1. P on Si's site with added H near the interface of nitrided SiO2 on the polar faces of 4H-SiC, 3.3 Å into the 4H-SiC from interface 1, the Si face, (0001), of 4H-SiC against nitrided SiO2: TASK (remark: one site in one model; the passivant doesn't stay bonded at the defect; its depth differs with its charge; the same calculation in HSE06 missed its lab check) +2/+1 CTL referenced to the 4H-SiC VBM 0.33 eV